First-principles data

* layered hexagonal phase of AlN containing calcium at 25% and tin at 25% of the cation sites, constrained to stay flat, zero stress, one Al24Ca12Sn12N48 special quasirandom structure (SQS): HSE06 on r²SCAN+rVV10 geometries (remark: not checked against measurements) relative energy with respect to the wurtzite phase 213.7 meV per formula unit
* Zn0.67Mg0.33O in the NaCl (B1) structure with 4.17% tin on the metal sites and compensating metal vacancies on 4.17% of them, zero stress, one Zn28Mg16Sn2O48 special quasirandom structure (SQS): DFT (r2SCAN) (remark: the same calculation in r2SCAN+rVV10 missed its lab check) relative energy with respect to the wurtzite phase -1.2 meV per formula unit
* rock salt GaN with Ca on 16.7% of the cation sites and Nb on 8.33% of the cation sites, stress-free, one quasi-random Ga36Ca8Nb4N48 cell: HSE06 on r²SCAN+rVV10 geometries (remark: the same calculation in r2SCAN+rVV10 missed its lab check) relative energy with respect to the wurtzite phase 523.5 meV per formula unit
* layered hexagonal phase of GaN containing lithium at 4.17% and tantalum at 4.17% of the cation sites, constrained to stay flat, zero stress, one Ga44Li2Ta2N48 special quasirandom structure (SQS): DFT-PBEsol (remark: not checked against measurements) relative energy with respect to the wurtzite phase 364.7 meV per formula unit
* B1-phase GaN with Sr occupying 4.17% and Ge occupying 4.17% of cation sites, zero stress, one Ga44Sr2Ge2N48 special quasirandom structure (SQS): DFT (LDA) (remark: the same calculation in r2SCAN+rVV10 missed its lab check) relative energy with respect to the wurtzite phase 811.6 meV per formula unit
* layered hexagonal phase of AlN containing beryllium at 4.17% and zirconium at 4.17% of the cation sites, constrained to stay flat, zero stress, one Al44Be2Zr2N48 special quasirandom structure (SQS): r²SCAN+rVV10 (remark: not checked against measurements) relative energy with respect to the wurtzite phase 201.7 meV per formula unit
* layered hexagonal phase of GaN containing strontium at 16.7% and germanium at 16.7% of the cation sites, constrained to stay flat, zero stress, one Ga32Sr8Ge8N48 special quasirandom structure (SQS): DFT (LDA) (remark: not checked against measurements) relative energy with respect to the wurtzite phase 420.3 meV per formula unit
* B1-phase GaN with Be occupying 4.17% and Ge occupying 4.17% of cation sites, zero stress, one Ga44Be2Ge2N48 special quasirandom structure (SQS): r²SCAN+rVV10 (remark: this method missed its lab check) relative energy with respect to the wurtzite phase 889.5 meV per formula unit